First-principles data

Hf2SnSSe5 in P3m1 | OFR2 | hole effective mass (harmonic mean over directions) 0.304 m0
ThSrBr6 in R-3 | PBEsol (remark: doubtful) | hole effective mass (harmonic mean over directions) 2.880 m0
CdPbSe2 in P3m1 | rVV10 | hole effective mass (harmonic mean over directions) 0.937 m0 | polycrystalline shear modulus in the Voigt-Reuss-Hill approximation 8.11 GPa | polycrystalline Young's modulus (Hill) 22.58 GPa | single-crystal elastic constant C11 49.25 GPa | single-crystal elastic constant C12 32.19 GPa
Ge3Sn2SeTe4 in I4mm | HSE06 (remark: doubtful: the gap is so narrow that the bands may be inverted) | hole effective mass (harmonic mean over directions) 0.113 m0
BeMg3O4 in P63mc | r2SCAN | hole effective mass (harmonic mean over directions) 1.153 m0 | frequency of the highest optical mode at Γ in the computed cell 746.5 cm⁻¹ | ΔH_mix relative to BeO (P63mc) and MgO (P63mc) 60.66 meV per atom
RhLiRbCsBr6 in P3m1 | r2SCAN (remark: doubtful) | hole effective mass (harmonic mean over directions) 2.660 m0
BaSbO3 in R-3 | LAK (remark: doubtful) | hole effective mass (harmonic mean over directions) 0.684 m0
Zr2CaSrO6 in Imm2 | PBEsol (remark: doubtful) | hole effective mass (harmonic mean over directions) 0.866 m0
CaTlNaS2 in C2/m | r²SCAN+SOC | hole effective mass (harmonic mean over directions) 0.827 m0
Sn2Ti2O7 in C2/m | TM | hole effective mass (harmonic mean over directions) 0.372 m0
BSeF in Amm2 | rVV10 | hole effective mass (harmonic mean over directions) 0.703 m0 | polycrystalline shear modulus in the Voigt-Reuss-Hill approximation 9.89 GPa | polycrystalline Young's modulus (Hill) 25.48 GPa | Voigt-Reuss-Hill Poisson ratio ν_VRH 0.288
Na2CdSnTe4 in I-4 | GAM | hole effective mass (harmonic mean over directions) 0.438 m0
CsRb2I3 in P-3m1 | PBEsol | hole effective mass (harmonic mean over directions) 1.083 m0 | polycrystalline shear modulus in the Voigt-Reuss-Hill approximation 4.97 GPa | polycrystalline Young's modulus (Hill) 12.89 GPa | single-crystal elastic constant C11 17.01 GPa | single-crystal elastic constant C12 5.86 GPa
Zn2SiO4 in P-3m1 | r2SCAN | hole effective mass (harmonic mean over directions) 1.321 m0
IrNaTe2 in P-3m1 | LDA (VWN) | hole effective mass (harmonic mean over directions) 0.493 m0
Zn2Cd3Se4Te in Cm | PBEsol | hole effective mass (harmonic mean over directions) 0.163 m0 | frequency of the highest optical mode at Γ in the computed cell 213.9 cm⁻¹